When ordered Sc0.5Al0.5N(110) surface (space group P4/mmm) (6.4 Å film) is calculated with HSE06, the electron affinity is 1.9 eV.
We ran r2SCAN on SnSeS(110) surface (space group Imma) (8.1 Å film) and found that its electron affinity is 5.1 eV.
When a film with its surfaces parallel to the (11-20) planes of magnesium selenide (about 8 Å thick, with Te for the outermost Se) is calculated with HSE06, the electron affinity is 3.1 eV.
We ran rSCAN on layered alpha-lithium aluminum oxide(11-20) surface (5.6 Å film) and found that its electron affinity is 2.2 eV.
We ran HSE06@PBE on tetragonal germania(100) surface (11.1 Å film) and found that its electron affinity is 6.1 eV.
We ran HSE06@PBE on ordered Ga0.75Al0.25As(010) surface (space group Cm) (6.1 Å film) and found that its electron affinity is 4.6 eV.
We ran PBE0@PBE on 2H-silicon carbide(11-20) surface (6.2 Å film, hydrogen-capped) and found that its electron affinity is 1.2 eV.
We ran HSE06+D3(BJ)-ATM on a nanosheet of W3Te2Se4 and found that its electron affinity is 3.3 eV.
When Hg2AsI(11-20) surface (space group R3m) (8.9 Å film) is calculated with PBE, the electron affinity is 3.8 eV.
When rocksalt ytterbium monosulfide(001) surface (17.0 Å film) is calculated with PBE+D3(BJ) (remark: 4f levels left out), the electron affinity is 3.1 eV.
We ran rev-vdW-DF2 on a nanosheet of chromium silicon telluride (space group R-3) (1 layer) and found that its electron affinity is 4.7 eV.
We ran LAK on a nanosheet of ordered WSe1.5Te0.5 (space group C2/m) (1 layer) (remark: doubtful) and found that its electron affinity is 3.2 eV.
When the (110) surface of stishovite (SiO2) (space group P42/mnm) (5.9 Å film) is calculated with HSE06@PBE, the electron affinity is 3.4 eV. As measured, SiO2 (amorphous) has an electron affinity of 0.9 eV (298 K).
When cubic potassium hexabromoplatinate(111) surface (space group Fm-3m) (11.5 Å film) is calculated with PW91, the electron affinity is 4.9 eV.
We ran PBE+D3(BJ) on the (110) surface of MgCdSe2 (space group I-42d) (8.5 Å film) and found that its electron affinity is 3.8 eV.
When the (11-20) surface of Ca2SeTe (space group R3m) (9.5 Å film) is calculated with WC, the electron affinity is 2.8 eV.
When M'-lutetium tantalate(010) surface (16.2 Å film) is calculated with PBE, the electron affinity is 3.6 eV.
We ran r2SCAN on a sheet of MoWS2Se2 (remark: doubtful) and found that its electron affinity is 4.3 eV.
When 4H-germanium(0001) surface (19.7 Å film, hydrogen-capped) is calculated with PBE, the electron affinity is 4.0 eV.
When Y3AlO6(010) surface (space group Cm) (6.9 Å film) is calculated with revPBE, the electron affinity is 1.1 eV.
When orthorhombic sodium fluoroborate(001) surface (10.3 Å film) is calculated with PBEsol, the electron affinity is 1.5 eV.
When wurtzite gallium(III) arsenide(11-20) surface (space group P63mc) (6.0 Å film) is calculated with vdW-DF-C09, the electron affinity is 4.4 eV. Measurements on GaAs (zincblende, F-43m) find an electron affinity of 4.05 eV (298 K).
When a sheet of Pt3SSe5 (space group Cm) (2 layers) is calculated with rev-vdW-DF2 (remark: doubtful), the electron affinity is 4.9 eV.
When a sheet of 3R-WS2 (space group R3m) (4 layers) is calculated with optB88-vdW (remark: doubtful), the electron affinity is 4.1 eV.
When the (11-20) surface of Ga3PAsSb (space group P3m1) (8.1 Å film) is calculated with PBEsol, the electron affinity is 4.1 eV.
When bismuth oxyselenide(101) surface (space group I4/mmm) (3.7 Å film) is calculated with PBE+D3(BJ), the electron affinity is 3.3 eV.
When GeSn2N4(010) surface (space group P21/m) (6.6 Å film) is calculated with r2SCAN, the electron affinity is 5.4 eV.
When In2GaSb2As(010) surface (space group Cm) (9.0 Å film) is calculated with HSEsol, the electron affinity is 3.7 eV.
When the (100) surface of Pb5S4Se (space group C2/m) (6.2 Å film) is calculated with PBE, the electron affinity is 3.9 eV.
When B3 aluminum antimonide(110) surface (17.6 Å film) is calculated with LDA, the electron affinity is 4.3 eV. Experimentally, it has an electron affinity of 3.65 eV (single crystal, (110) face, photoelectric threshold minus gap).
When a sheet of Sn4TeS3Se4 (space group P3m1) (2 layers) is calculated with r2SCAN (remark: doubtful), the electron affinity is 5.3 eV.
We ran PBEsol on NaCl-type strontia(001) surface (13.0 Å film) and found that its electron affinity is 1.1 eV. Experimentally, SrO (Fm-3m) has an electron affinity of 1 eV.